DFT results

MgIn4GaO8 in R3m by MACE-MPA-0 (machine-learned potential) → formation energy -1.85 eV per atom
Sc2SiGeTe6 in R3 by DFT-LDA → formation energy -0.69 eV per atom
KO₈ in I4mm, tetragonal by mBEEF → formation energy -0.24 eV per atom
cubic antiperovskite CInNi₃ by WC → formation energy -0.09 eV per atom
C₆MoSi₄Ta in P3m1, trigonal by r²SCAN → formation energy -0.02 eV per atom
AgO₄Sr₂ in I4/mmm, tetragonal by MS-PBEl → formation energy -1.59 eV per atom
ScTaP in P4/nmm by RPA@r2SCAN → formation energy -0.95 eV per atom
Hf2V2CN3 in Cmmm by r2SCAN+rVV10 → formation energy -1.40 eV per atom
NbNiRh in I4mm, tetragonal by r²SCAN → formation energy -0.35 eV per atom
Hg₈S₇Se in P3m1, trigonal by r²SCAN → formation energy -0.23 eV per atom
AuPd2Al4 in Cmmm by rev-vdW-DF2 → formation energy -0.62 eV per atom
Li2GeF6 in P-31m by GGA-PBEsol → formation energy -2.74 eV per atom